{"compound": "α-cristobalite SiO2(101) surface with 4.9 single silanol groups per nm²", "system": "band of the Mg-O stretch of OH2 bonded to Mg (one mode per cell) at the reacting site before the step Mg-O-H* + HfCl4 → Mg-O-HfCl3* + HCl (earlier: MgCp2 binds at O-H and loses Cp as CpH, then H2O replaces the grafted group's Cp with OH, releasing CpH), A_cell = 1.6 nm²", "method": "r²SCAN+rVV10", "remark": "other bonds also changed, which the equation doesn't show", "average length of the stretching bonds [Å]": 1.992, "k∥ (Cartesian, interatomic, along the bond) [eV/Å²]": 6.4}